First-principles data

- AlFeGe in P4/nmm, (001) surface, 21.9 Å film: AM05 density of states within about 0.2 eV of the Fermi level 0.576 states/eV per atom
- Al₃CuPt₄Sr₂ in P4̄m2, Ga_Al center (4-fold site), 1 in 12: DFT-r2SCAN substitution energy 0.20 eV
- MgO₄SiZn in P2/m: DFT-PBEsol static dielectric constant 15.5
- Fe₅Ir in P4/mmm: DFT-PBEsol volume 11.5 Å³/atom
- LaMg₂Pd in Cmcm: LDA (VWN) density of states within about 0.4 eV of the Fermi level 0.610 states/eV per atom
- Cr₂Ru in Fd3̄m, neutral V_Cr center, 24-atom cell, Ru-rich: vdW-DF-C09 (remark: doubtful: it includes the strain energy of another functional's geometry) formation energy 1.92 eV
- Al₄Ba₂CuGa₃ in P4̄m2, neutral V_Ga center (5-fold site), 30-atom cell, from the pure elements: DFT-r2SCAN formation energy 1.74 eV
- ordered In₀.₅Ga₀.₅As, film, in (110) orientation,, about 8 Å thick, with P for the outermost As: MS0 ionization energy 5.33 eV
- gamma′-Co₃Ta, Sb_Ta center, 25% Sb: r2SCAN+rVV10+SOC density of states within about 0.4 eV of the Fermi level 0.864 states/eV per atom
- Al₅BaZn₂ in Immm, (010) surface, 11.0 Å film: r2SCAN+SOC (remark: doubtful) density of states within about 0.2 eV of the Fermi level 0.349 states/eV per atom
- Ba₈CaSe₃Te₆ in P31m: DFT-HSE06 density 4.944 g/cm³, mean distance to the nearest neighbour 3.339 Å, lattice constant a 8.365 Å, lattice constant c 11.87 Å, mean distance from Ca to its 6 nearest neighbours 3.252 Å, mean distance from Ba to its 6 nearest neighbours 3.442 Å
- Au₆Sr₂Zn₃ in R3̄c, neutral V_Sr center, 44-atom cell: vdW-DF-C09 density of states within about 0.4 eV of the Fermi level 0.341 states/eV per atom